Calculated properties

Calculations on Y7Co2Bi2 (Imm2) with r2SCAN meta-GGA yield a Bi 6p PDOS per atom integrated over occupied states of 3.8 and a normalized first moment of the occupied Bi 6p projected density of states about E<sub>F</sub> of -2.70 eV.
With r²SCAN+rVV10, we obtain for Sr<sub>2</sub>MnGaSe<sub>5</sub> (Cmc2<sub>1</sub>, No. 36) a Mn 3d PDOS per atom integrated over occupied states of 5.3, a normalized first moment of the occupied Mn 3d projected density of states about E<sub>F</sub> of -3.32 eV, a Ga 4s PDOS per atom integrated over occupied states of 1.0, a normalized first moment of the occupied Ga 4s projected density of states about E<sub>F</sub> of -7.75 eV, a Ga 4p PDOS per atom integrated over occupied states of 1.8 and a Se 4p PDOS per atom integrated over occupied states of 4.9.
With r²SCAN+rVV10, we obtain for CuAsS<sub>2</sub> (Pnma, No. 62) a Cu 3d PDOS per atom integrated over occupied states of 9.7, a Cu 3d-band center vs. VBM (occupied states) of -2.30 eV, an As 4s PDOS per atom integrated over occupied states of 1.8, an As 4s-band center vs. VBM (occupied states) of -10.96 eV, an As 4p PDOS per atom integrated over occupied states of 2.7 and a S 3p PDOS per atom integrated over occupied states of 4.6.
With r²SCAN+rVV10, we obtain for C<sub>10</sub>H<sub>13</sub>N<sub>3</sub>O<sub>7</sub> (P2<sub>1</sub>, No. 4) a C 2p PDOS per atom integrated over occupied states of 2.7, a C 2p-band center vs. VBM (occupied states) of -4.77 eV, a H 1s PDOS per atom integrated over occupied states of 0.6, a H 1s-band center vs. VBM (occupied states) of -5.63 eV, an O 2p PDOS per atom integrated over occupied states of 4.4 and an O 2p-band center vs. VBM (occupied states) of -3.26 eV.
With r2SCAN meta-GGA, we obtain for Ag2InSn (P4/mmm) an Ag 4d PDOS per atom integrated over occupied states of 9.8, a normalized first moment of the occupied Ag 4d projected density of states about E<sub>F</sub> of -5.15 eV, an In 5s PDOS per atom integrated over occupied states of 1.3, a normalized first moment of the occupied In 5s projected density of states about E<sub>F</sub> of -5.47 eV, an In 5p PDOS per atom integrated over occupied states of 2.2 and a normalized first moment of the occupied In 5p projected density of states about E<sub>F</sub> of -3.87 eV.
Calculations on Zr<sub>10</sub>C<sub>9</sub> (C2/c, No. 15) with r2SCAN meta-GGA yield a Zr 4d PDOS per atom integrated over occupied states of 2.8, a C 2p PDOS per atom integrated over occupied states of 3.3 and a normalized first moment of the occupied C 2p projected density of states about E<sub>F</sub> of -2.72 eV.
With r²SCAN+rVV10, we obtain for C<sub>10</sub>H<sub>8</sub>N<sub>2</sub>O<sub>2</sub> (Pc, No. 7) a C 2p PDOS per atom integrated over occupied states of 2.7, a C 2p-band center vs. VBM (occupied states) of -4.94 eV, a H 1s PDOS per atom integrated over occupied states of 0.7, a H 1s-band center vs. VBM (occupied states) of -6.35 eV, an O 2p PDOS per atom integrated over occupied states of 4.7 and an O 2p-band center vs. VBM (occupied states) of -3.69 eV.
Calculations on Cr<sub>4</sub>Al<sub>3</sub> (I4/mmm, No. 139) with r2SCAN meta-GGA yield a Cr 3d PDOS per atom integrated over occupied states of 5.2, a normalized first moment of the occupied Cr 3d projected density of states about E<sub>F</sub> of -2.37 eV, an Al 3p PDOS per atom integrated over occupied states of 2.3 and a normalized first moment of the occupied Al 3p projected density of states about E<sub>F</sub> of -3.91 eV.
Calculations on Na<sub>2</sub>SrZn<sub>2</sub>O<sub>4</sub> (C2/m, No. 12) with r2SCAN meta-GGA yield a Zn 3d PDOS per atom integrated over occupied states of 9.9, a Zn 3d-band center vs. VBM (occupied states) of -5.02 eV, an O 2p PDOS per atom integrated over occupied states of 5.3 and an O 2p-band center vs. VBM (occupied states) of -1.61 eV.
Calculations on LaPd<sub>8</sub>Ga<sub>4</sub> (I4/mmm, No. 139) with r2SCAN meta-GGA yield a La 5d PDOS per atom integrated over occupied states of 2.0, a normalized first moment of the occupied La 5d projected density of states about E<sub>F</sub> of -3.15 eV, a La 4f PDOS per atom integrated over occupied states of 0.2, a normalized first moment of the occupied La 4f projected density of states about E<sub>F</sub> of -2.34 eV, a Pd 4d PDOS per atom integrated over occupied states of 9.3 and a normalized first moment of the occupied Pd 4d projected density of states about E<sub>F</sub> of -3.12 eV.
With r²SCAN+U, we obtain for BaFeF4 (Cmc21) a Ba 5p PDOS per atom integrated over occupied states of 5.9, a Ba 5p-band center vs. VBM (occupied states) of -11.90 eV, a Fe 3d PDOS per atom integrated over occupied states of 6.1, a Fe 3d-band center vs. VBM (occupied states) of -3.28 eV, a F 2p PDOS per atom integrated over occupied states of 5.8 and a F 2p-band center vs. VBM (occupied states) of -4.85 eV.
Calculations on Ta<sub>3</sub>Nb<sub>3</sub>Sb<sub>2</sub> (Pmm2, No. 25) with r2SCAN meta-GGA yield a Sb 5p PDOS per atom integrated over occupied states of 3.4 and a normalized first moment of the occupied Sb 5p projected density of states about E<sub>F</sub> of -4.45 eV.